First-principles data

r2SCAN+rVV10 run on MgI2 [P63mc] finished: density = 4.49 g/cm3, decomposition energy (negative if stable) = -654 meV atom⁻¹, cohesive energy = 2.80 eV atom⁻¹; vs experimental value: MgI2 (P-3m1): density 4.43 g/cm³ (298 K), cohesive energy 2.52 eV per atom (heats of formation)
r2SCAN+U run on Co3SbO6 [R3] finished: density = 6.31 g/cm3, decomposition energy (negative if stable) = 25 meV atom⁻¹
r2SCAN run on SnPb4Na3 [I4122], nonmagnetic calculation finished: density = 7.48 g/cm3, cohesive energy = 2.39 eV atom⁻¹, DOS at EF = 0.41 per eV per atom
r2SCAN run on Cs3InH6 [R-3m] finished: density = 3.77 g/cm3, cohesive energy = 2.02 eV atom⁻¹
PBE run on CoFeP [Pnma] finished: density = 7.42 g/cm3, decomposition energy (negative if stable) = -29 meV atom⁻¹, cohesive energy = 5.03 eV atom⁻¹, DOS at EF = 0.25 per eV per atom
r2SCAN run on Co2YS [P4mm], nonmagnetic calculation finished: density = 6.54 g/cm3, cohesive energy = 4.68 eV atom⁻¹, DOS at EF = 0.419 per eV per atom
r2SCAN run on Sb6O13 [Imm2] finished: density = 5.69 g/cm3, decomposition energy (negative if stable) = 55 meV atom⁻¹, cohesive energy = 4.16 eV atom⁻¹
r2SCAN+rVV10 run on Ni2KP2 [C2/m], nonmagnetic calculation finished: density = 3.92 g/cm3, cohesive energy = 4.15 eV atom⁻¹, DOS at EF = 0.278 per eV per atom
r2SCAN+U run on Nd2NiO4 [I4/mmm] finished: density = 7.56 g/cm3, decomposition energy (negative if stable) = 46 meV atom⁻¹
r2SCAN run on GaPdTh [P-62m] finished: density = 10.70 g/cm3, decomposition energy (negative if stable) = -24 meV atom⁻¹, cohesive energy = 5.15 eV atom⁻¹, DOS at EF = 0.44 per eV per atom
PBE run on Ni2SeS [P-6m2] finished: density = 6.56 g/cm3, decomposition energy (negative if stable) = 108 meV atom⁻¹, cohesive energy = 4.04 eV atom⁻¹, DOS at EF = 0.67 per eV per atom
PBE run on Sn3Ca5 [I4/mcm] finished: density = 3.59 g/cm3, decomposition energy (negative if stable) = 3 meV atom⁻¹, cohesive energy = 3.03 eV atom⁻¹, DOS at EF = 0.49 per eV per atom